Computed values

TiMoC [I41md], W substituting for Mo, 1 in 10 by r2SCAN+D3(BJ)-ATM → density of states N(E) averaged over approximately E_F ± 0.4 eV 0.609 states/eV per atom
cubic BaInBi4 [F-43m], Sb substituting for Bi, 6.25% Sb by HSE → density of states N(E) averaged over approximately E_F ± 0.4 eV 0.417 states/eV per atom
Hf2TiGa2 [P4/mbm], (100) surface, 10.4 Å film by GGA-PBEsol → density of states N(E) averaged over approximately E_F ± 0.2 eV 1.035 states/eV per atom, spin polarization P close to the Fermi level 7.94 %, max. atomic spin moment m_s 0.891 μB
tetragonal Nb8Rh [I4/mmm], (110) surface, 13.7 Å film by HSE (remark: doubtful: it includes the strain energy of another functional's geometry) → surface energy 2.63 J/m^2
tetragonal FrNaH2 [P4/nmm], (100) surface, 9.0 Å film by MS-PBEl → conduction band minimum below the vacuum level 0.72 eV
Zr3AlC2 MAX phase [P6_3/mmc], Ca substituting for Zr (6-fold site), 1 in 18 by HSE12s → density of states N(E) averaged over approximately E_F ± 0.4 eV 0.243 states/eV per atom
orthorhombic MgZr3Ir2NiAl2 [Amm2] by LDA → calculated bandgap energy 0.00 eV
monoclinic lanthanum vanadate, Lu substituting for vanadium, 1 in 4 by r2SCAN+rVV10 → net spin magnetisation per cell 2 μB, max. atomic spin moment m_s 0.891 μB
InGaN2, (100) slab, about 8 Å thick ({11-20} on the underlying hexagonal axes), with Y for the outermost In by HSE → calculated smallest direct gap 2.056 eV
tetragonal Pd5Ag [P4/mmm], neutral O in an interstitial position, 54-atom cell, Pd-rich by HSE (remark: doubtful: it includes the strain energy of another functional's geometry) → formation energy E_f 1.40 eV
β-strontium cyanamide [R-3m], As substituting for N, 1 in 16 by N12-SX → calculated largest energy gap near the Fermi level 3.761 eV, calculated E_LUMO − E_HOMO 3.761 eV
orthorhombic Sr2CdO3 [Immm] by AM05 → cell volume per atom 16.3 A^3/atom
MnCu4S5 [I-4] by GGA-PBEsol → polycrystalline shear wave velocity 2.263 km s⁻¹, θ_D from the mean sound velocity 297.5 K
MoRh2Zn [P4/mmm], neutral Rh-on-Zn antisite, 32-atom cell, from the pure elements by PET-OMAD-S (machine-learned potential) → formation energy E_f 1.35 eV
cubic Zr12Ag2ZnGa [Fm-3] by PET-MAD-S 1.6 (machine-learned potential) → cell volume per atom 21.1 A^3/atom
rhombohedral Co3NiO8 [R-3m], free-standing 2D crystal, 1 layer by LDA (remark: doubtful: it includes the strain energy of another functional's geometry) → ΔE_f -1.15 eV/atom
orthorhombic Ba6Au2Al [Fmmm] by r²SCAN → unit-cell edge length a 5.829 Å, b-axis lattice constant 15.40 Å, lattice parameter c 17.37 Å, crystal density 5.302 g/cm3, average nearest-neighbour interatomic distance 3.439 Å, minimum atomic pair distance r_min 3.399 Å
hexagonal Sn2GeSi [P-6m2], In substituting for Si, 1 in 8 by WC → density of states N(E) averaged over approximately E_F ± 0.4 eV 0.123 states/eV per atom
orthorhombic Ti3Pd4Ag [Pmma], Au substituting for Pd (site 2 of 2), 1 in 16 by r²SCAN → substitutional energy 0.30 eV
hexagonal CrMo2CN2 [P-6m2], (11-20) surface, 5.6 Å film by PET-OMat-S (machine-learned potential) → surface energy 2.52 J/m^2
CuAu-ordered copper indium sulfide, Zn substituting for In, 1 in 8 by r2SCAN+rVV10 → substitutional energy -0.06 eV
W2S3Te [Cm], sheet, 1 layer by r2SCAN-L (remark: doubtful) → conduction band minimum below the vacuum level 4.23 eV
TaRhSi [Pnma] by BEEF-vdW → density of states N(E) averaged over approximately E_F ± 0.4 eV 0.348 states/eV per atom
YFeF6 [C2/m], (100) surface, 10.5 Å film by GGA-PBEsol → conduction band minimum below the vacuum level 7.52 eV